DFT results

Hg3SeTe2 (space group I-4m2), uniaxially strained by -1.5% along [100] / BEEF-vdW (remark: without LO-TO splitting) / highest optical phonon frequency at Γ: 134 cm^-1